1. Mg2 Mo1 N4 W1 in No. 187, temperature: 300: Boltzmann equation in r²SCAN κl,avg at room temperature (r²SCAN) 56.3 W m-1 K-1, r2SCAN BTE phonon thermal conductivity κph in the direction of poorest heat conduction at room temperature 15.98 W m-1 K-1, max/min LTC anisotropy at room temperature (DFT-r2SCAN + BTE) 4.79, average frequency-normalised phonon linewidth at room temperature (Boltzmann transport, r2SCAN) 0.43 %, proportion of κL due to wave-like phonon tunnelling at room temperature (Boltzmann equation, r2SCAN) 0.21 %
2. Al2 O6 Se1 in No. 150, temperature: 300: Boltzmann equation in r²SCAN κl,avg at room temperature (r²SCAN) 18.3 W m-1 K-1, r2SCAN BTE phonon thermal conductivity κph in the direction of poorest heat conduction at room temperature 17.76 W m-1 K-1, max/min LTC anisotropy at room temperature (DFT-r2SCAN + BTE) 1.10, average frequency-normalised phonon linewidth at room temperature (Boltzmann transport, r2SCAN) 0.72 %, proportion of κL due to wave-like phonon tunnelling at room temperature (Boltzmann equation, r2SCAN) 4.35 %
3. Mo1 N4 W1 Zn1 in No. 160, temperature: 300: Boltzmann equation in r²SCAN κl,avg at room temperature (r²SCAN) 18.8 W m-1 K-1, r2SCAN BTE phonon thermal conductivity κph in the direction of poorest heat conduction at room temperature 5.16 W m-1 K-1, max/min LTC anisotropy at room temperature (DFT-r2SCAN + BTE) 4.98, average frequency-normalised phonon linewidth at room temperature (Boltzmann transport, r2SCAN) 0.82 %, proportion of κL due to wave-like phonon tunnelling at room temperature (Boltzmann equation, r2SCAN) 0.61 %
4. Al3 La3 O12 Sc2 in No. 230, temperature: 300: Boltzmann equation in r²SCAN κl,avg at room temperature (r²SCAN) 7 W m-1 K-1, r2SCAN BTE phonon thermal conductivity κph in the direction of poorest heat conduction at room temperature 6.98 W m-1 K-1, max/min LTC anisotropy at room temperature (DFT-r2SCAN + BTE) 1.00, average frequency-normalised phonon linewidth at room temperature (Boltzmann transport, r2SCAN) 1.28 %, proportion of κL due to wave-like phonon tunnelling at room temperature (Boltzmann equation, r2SCAN) 12.32 %
5. pyrite-type MgSe2 in Pa-3, temperature: 300: Boltzmann equation in r²SCAN κl,avg at room temperature (r²SCAN) 6.4 W m-1 K-1, r2SCAN BTE phonon thermal conductivity κph in the direction of poorest heat conduction at room temperature 6.36 W m-1 K-1, max/min LTC anisotropy at room temperature (DFT-r2SCAN + BTE) 1.00, average frequency-normalised phonon linewidth at room temperature (Boltzmann transport, r2SCAN) 1.26 %, proportion of κL due to wave-like phonon tunnelling at room temperature (Boltzmann equation, r2SCAN) 2.41 %
6. ZnHf2Zr3Ta2O16 in P1, temperature: 300: Boltzmann equation in r²SCAN κl,avg at room temperature (r²SCAN) 3.57 W m-1 K-1, r2SCAN BTE phonon thermal conductivity κph in the direction of poorest heat conduction at room temperature 2.85 W m-1 K-1, max/min LTC anisotropy at room temperature (DFT-r2SCAN + BTE) 1.49, mode-averaged phonon linewidth normalized by frequency at room temperature with the r2SCAN meta-GGA 2.5 %, proportion of κL due to wave-like phonon tunnelling at room temperature (Boltzmann equation, r2SCAN) 20.32 %
7. Cu1 Ga1 Se4 Zn2 in No. 82, temperature: 300: Boltzmann equation in r²SCAN κl,avg at room temperature (r²SCAN) 9.4 W m-1 K-1, r2SCAN BTE phonon thermal conductivity κph in the direction of poorest heat conduction at room temperature 9.13 W m-1 K-1, max/min LTC anisotropy at room temperature (DFT-r2SCAN + BTE) 1.04, average frequency-normalised phonon linewidth at room temperature (Boltzmann transport, r2SCAN) 1.38 %, proportion of κL due to wave-like phonon tunnelling at room temperature (Boltzmann equation, r2SCAN) 1.67 %